DFT results

formula; space group; case; functional; near-Fermi-level density of states (DOS, window half-width ≈ 0.4 eV) [states/eV per atom]
Sr₂MgAu₃Al₄; C222, orthorhombic; lead-for-aluminum substitution (site 1 of 3), 1 of 12 replaced; DFT-HSE06; 0.402